MgRh2Bi4 [R-3m, #166], (10-11) surface, 7.7 Å thick film | MACE-MPA-0 (machine-learned potential) | specific surface energy: 0.5 J/m^2
Nb2V3Fe [P6_3/mmc, #194], (10-10) surface, 8.6 Å thick film | r²SCAN+rVV10 | specific surface energy: 3.2 J/m^2
CuInS2 (copper indium disulfide) [Pna2_1, #33], (010) surface, 11.6 Å thick film | DFT-LDA (remark: doubtful: it includes the strain energy of another functional's geometry) | specific surface energy: 0.6 J/m^2
Pd2AsTe [P2_1/c, #14], (010) surface, 9.7 Å thick film | HSE12s (remark: doubtful: it includes the strain energy of another functional's geometry) | specific surface energy: 0.7 J/m^2
ScHf2Si2 [P4/mbm, #127], (100) surface, 14.0 Å thick film | r²SCAN+SOC (remark: doubtful: it includes the strain energy of another functional's geometry) | specific surface energy: 2.2 J/m^2
MgIrZn2 [I4/mmm, #139], (100) surface, 5.7 Å thick film | r2SCAN meta-GGA | specific surface energy: 1.6 J/m^2
YAgSe2 [P2_12_12_1, #19], (001) surface, 13.6 Å thick film | DFT (PBEsol) | specific surface energy: 0.5 J/m^2
HfIrIn [P-62m], (10-10) surface, 15.5 Å film | r2SCAN meta-GGA | specific surface energy: 1.9 J/m^2
CaRhSi [P4/nmm], (101) surface, 14.0 Å film | r2SCAN meta-GGA | specific surface energy: 1.3 J/m^2
ScVB4 [P6/mmm, #191], (11-20) surface, 7.6 Å thick film | PET-OMAD-S (machine-learned potential) | specific surface energy: 3.3 J/m^2
InGa2N2As [Imm2, #44], (100) surface, 6.9 Å thick film | r²SCAN+SOC (remark: doubtful: it includes the strain energy of another functional's geometry) | specific surface energy: 0.7 J/m^2
Ti3Sb [I4/mcm, #140], (101) surface, 9.3 Å thick film | DFT (PBEsol) | specific surface energy: 1.7 J/m^2
Na [Im-3m], (111) surface, 4.8 Å film | DFT (PBEsol) | specific surface energy: 0.3 J/m^2 [measured: Na (Im-3m): mean surface energy = 0.28 J/m²]
Na3Ca2BiO6 [Fddd], (001) surface, 5.0 Å film | MACE-MPA-0 (machine-learned potential) | specific surface energy: 0.9 J/m^2
BeHgZnS3 [Imm2], (100) surface, 7.4 Å film | OFR2 (remark: doubtful: it includes the strain energy of another functional's geometry) | specific surface energy: 0.4 J/m^2
CaBSi [P-6m2, #187], (11-20) surface, 8.8 Å thick film | HSE06 hybrid DFT (remark: doubtful: it includes the strain energy of another functional's geometry) | specific surface energy: 1.5 J/m^2